DFT results

1. HgGaAlTe2SSe (P1, #1): optB86b-vdW (remark: doubtful: it includes the strain energy of another functional's geometry) ΔE_mix vs. P1 HgGaAlS3Se and P1 HgGaAlTe3Se 11.90 meV atom⁻¹